Simulation summary

As measured, GeAs (C2/m) has a density of 5.37 g/cm³ (SiAs type, directly measured density). We ran optB86b-vdW on monoclinic GeAs and found that its density is 5.23 g/cm³ and its energy above competing phases is -11 meV/atom.

When SrPtO2 [No. 12] (temperature: 300) is calculated with Boltzmann equation in PET-MAD, on a structure that the potential relaxed and DFT didn't, the share of the lattice thermal conductivity that is tunnelling between modes at 300 K by the Boltzmann equation in a learned potential is 1 %, the share of the heat-carrying phonons' scattering that is by four-phonon collisions at 300 K by the Boltzmann equation in a learned potential is 8 % and the free path beyond which half of the heat is carried at 300 K by the Boltzmann equation in a learned potential is 40.2 nm.

As measured, Bi2TeSe2 (R-3m) has a density of 7.94 g/cm³ (skippenite, calculated from X-ray cell). When tetradymite-type Bi2TeSe2 [No. 166] is calculated with PBE, the density is 6.90 g/cm³, the energy above competing phases is 33 meV/atom and the cohesive energy is 2.86 eV/atom.

We ran r2SCAN on KCuS2 [No. 15] and found that its magnetic moment is 0.00 μB/atom.

When IrIn3 [No. 136] is calculated with r2SCAN, the root-mean-square Fermi velocity is 4.46 10⁵ m/s.

When ErSCl [No. 59] is calculated with r²SCAN+rVV10, the density is 5.05 g/cm³ and the energy above competing phases is -3 meV/atom.

When Sr2CuSbBr2 [No. 160] is calculated with r²SCAN+rVV10, the density is 4.67 g/cm³, the energy above competing phases is 42 meV/atom and the cohesive energy is 3.88 eV/atom.

We ran r2SCAN on C15 TaV2 [Fd-3m] and found that its resistivity at 300 K of a square wire 8 nm wide in r2SCAN is 125.8 μΩ cm.